Simulation summary

Crystal & Space group & System & Method & Result & expt. \\
\hline
Hf$_2$SnSiO$_8$ & I$\bar{4}$m2, No. 119 & (001) in-plane biaxial strain of +1% & MACE-MPA-0 (machine-learned potential) & volume 12.4 Å³ per atom & - \\
W$_3$MoSe$_8$ & Pmm2, No. 25 & at p = 6 GPa & PBE+D3(BJ) & lattice constant a 3.221 Å; lattice constant b 12.20 Å; lattice constant c 5.579 Å; density 9.693 g/cm³; mean distance to the nearest neighbour 2.512 Å; shortest distance from Se to its first shell of neighbours 2.508 Å & - \\
SnGeSb$_2$Te$_5$ & P1, No. 1 & - & GGA-PBEsol & lattice constant a 6.082 Å; lattice constant b 7.395 Å; lattice constant c 7.432 Å; density 6.399 g/cm³; mean distance to the nearest neighbour 2.920 Å & SnGeSb2Te5 (trigonal, P-3m1): density = 6.46 g/cm³ (X-ray density) \\
cubic strontium stannate & Pm$\bar{3}$m, No. 221 & - & revPBE & mean electron mass 0.13 electron masses & - \\